We ran HSE06 on P substituting for Si paired with P substituting for Si in low quartz (SiO2) (charge +1, spin 1/2, about C1 symmetry, nucleus: O with 1 P at 1.55 Å and 1 Si at 1.67 Å, 4.24 Å from the atom with the most spin) (remark: this charge is never the stable one) and found that its Np↑ − Np↓ in the atom's PAW sphere is 0.013 electrons.
We ran ωB97M-V/SMD//B3LYP-D4 on aqueous-phase HF attack cleaving the Nb–N linkage of the NbO(OH)2-NHNbO(OH)2 cluster representing an oxidized niobium nitride surface (3 additional explicit water molecules, 1 M etchant, pathway in which the metal first binds the incoming group) (remark: this method missed its lab check; the change with temperature is unreliable; the metal has fewer neighbors than in many solids, so may react far more easily than its film; the metal may hold too few waters; ωB97M-V's barriers on metals are below measured ones; forms with a further bridge, which can be much lower, were left out) and found that its overall free-energy barrier ΔG‡ (80 °C, largest climb from the reactants or any earlier minimum) is 42.4 kJ/mol and its common logarithm of the transition-state theory (TST) rate per bond per second in 1 molar etchant at 80 °C is 6.6.